Simulation summary

triclinic C6H7ClINO4 (space group P-1) / r²SCAN+rVV10 / computed band gap: 3.8 eV
Zr3NiIrPtAl3 (space group P-6) / DFT (r2SCAN) / ħω_p: 3.28 eV / rms band velocity at the Fermi level: 4.17 ×10⁵ m/s / resistivity–mean free path product (ρλ): 24.6 ×10⁻¹⁶ Ω m² / minimum plasma energy ħω_p: 0.94 eV / ωp,max: 5.52 eV / ρ × λ (best axis): 9.20 ×10⁻¹⁶ Ω m²
SrCa2Cu2Si2 (space group R-3m) / DFT (r2SCAN) / CIE L*: 79 / CIELAB red-green coordinate a*: -6 / CIELAB yellow-blue coordinate b*: 7 / CIE 1976 a,b chroma: 9
orthorhombic EuGe2 (space group Cmmm) / DFT (r2SCAN) / electric field gradient Vzz at Eu: -4.81 ×10²¹ V/m² / quadrupole asymmetry parameter for europium: 0.75 / magnitude of CQ(Eu): 105 MHz / Eu NQR frequency ν_NQR (highest line): 29.0 MHz / electric field gradient Vzz at Ge: -8.23 ×10²¹ V/m² / quadrupole asymmetry parameter for germanium: 0.67
triclinic CuF2O6S2 (space group P-1) / r²SCAN+U+rVV10 / copper 3d occupation number per atom: 9.1 / band center ε_3d − E_VBM of occupied Cu states: -3.24 eV / sulfur 3p occupation number per atom: 1.3 / band center ε_3p − E_VBM of occupied S states: -6.59 eV / oxygen 2p occupation number per atom: 4.9 / band center ε_2p − E_VBM of occupied O states: -3.24 eV
orthorhombic CuGa2Mg3 (space group Pnma) / DFT (r2SCAN) / resistivity–mean free path product along the worst axis: 31.0 ×10⁻¹⁶ Ω m²
orthorhombic AcBaBiO4 (space group Imma) / DFT (r2SCAN) / mean Bader effective charge QB of Ba: 1.54 e / mean Bader effective charge QB of Bi: 1.82 e / mean Bader effective charge QB of Ac: 2.21 e / mean Bader effective charge QB of O: -1.39 e
monoclinic Cl6CoKV (space group C2) / r²SCAN+U+rVV10 / mean K Bader volume: 21.7 Å3 / mean Co Bader volume: 10.5 Å3 / mean V Bader volume: 9.3 Å3 / mean Cl Bader volume: 30.6 Å3
triclinic C16H15NO4S (space group P-1) / r²SCAN+rVV10 / ΔEf: -0.2 eV/atom
tetragonal AsCo4Mn3 (space group I4/mmm) / DFT (r2SCAN) / fractional change in magnetic moment per fractional change in volume: 0.22 / B: 204 GPa
Li3PmHo2Te6 (space group C2/m) / r²SCAN+rVV10 / effective hole mass along the ab-plane normal: 0.27 m0 / b-axis hole mass mh,b: 1.2 m0 / hole eff. mass (a direction): 1.2 m0
monoclinic O6Pb2TiZr (space group Cm) / DFT (r2SCAN) / modulus of elasticity in shear: 39.4 GPa / Young's modulus: 106 GPa / Poisson's ratio (μ): 0.35 / crystal density: 7.81 g/cc / B: 113 GPa / universal anisotropy index A^U: 4.6; vs experimental value: PbZr0.5Ti0.5O3 (alloy): shear modulus = 30 GPa (ceramic, sample possibly porous), bulk modulus = 76 GPa (ceramic, sample possibly porous)